DFT results

1. GeSiN2O [Pmm2], V_Ge^{0} center, 40-atom host supercell, chemical potentials taken from the elemental phases: MACE-MPA-0 (machine-learned potential) formation energy 8.84 eV
2. GaAl3N3As [P3m1], V_N^{0} center (next to 1 Al and 3 Ga), 32-atom host supercell, chemical potentials taken from the elemental phases: r2SCAN+SOC formation energy 3.72 eV